Simulation summary

| formula | space group | case | theory | remark | result |
|---|---|---|---|---|---|
| Al7BN8 | Cm | substitutional vanadium on the Al site, ordered alloy, 4b site with 4 N nearest neighbors at an average distance of 1.90 Å, under the growth conditions most favorable for the defect, Δμ_V = -1.68 eV and Δμ_Al = -2.23 eV relative to the elemental phases | r²SCAN with HSE06 band edges | the host itself is unstable; the chemical potentials are unsure; not checked against measurements | formation energy with Fermi level at valence band top (charge +2) -3.56 eV; formation energy with Fermi level at valence band top (charge +1) -1.28 eV; formation energy with Fermi level at valence band top (charge 0) 1.31 eV; formation energy with Fermi level at valence band top (charge -1) 5.52 eV; formation energy with Fermi level at valence band top (charge -2) 10.34 eV; formation energy with Fermi level in mid gap 1.26 eV |
| polar orthorhombic (Pca21) HfO2 with Ca on 6.25% of the cation sites and compensating vacancies on 3.12% of the O sites | - | stress-free, one quasi-random Hf30Ca2O62 cell, uniform polarization reversal with oxygen crossing the cation planes, through Pbcm | r2SCAN | not checked against measurements | switching barrier 164.2 meV per formula unit; energy of the reversed state relative to the start, with the dopants left in place 0.0 meV per formula unit; spontaneous polarization (half the charge switched along c) 65.6 μC/cm² |
| the aqueous reaction CH3C(O)OOH + Si2H6 → CH3COOH + SiH3(OSiH3) | - | undissociated molecules at 1 mol/L in pure water, no explicit solvent | PBE0-D3(BJ)/SMD//B3LYP-D4 | checked against only a few measurements | Gibbs energy of reaction at 25 °C -476.6 kJ/mol |
| Ga-Zn-O in the amorphous phase (Ga:Zn at. ratio 1:1) | - | Ga atom (bonded to 4 O; 3.22 Å from the defect) at interstitial H (charge -1; as a hydroxyl; nearest metals Zn at 2.3 Å, Ga at 2.3 Å, Ga at 2.5 Å, Ga at 3.2 Å and Zn at 3.3 Å) | HSE06 on r²SCAN geometries | such values missed their lab check; a learned potential made the glass; it may ionize in a larger cell; metals trap two of the electrons, and in HSE06 such forms are almost never as stable as charge +1; includes a lasting rearrangement of the glass | quadrupole coupling C_Q of ⁷¹Ga 10.1 MHz |